Task: estimate the HSE06 result for Lu(OH)₂Cl (P2₁/m).
Answer: ε_∞ 3.25, n 1.80, double refraction 0.071, reflectivity below the band gap 0.082 and α_e 6.91 Å³ per formula unit

Task: estimate the r²SCAN result for LaCu2F6 (C2/m).
Answer: magnetic moment per atom 0.11 μB/atom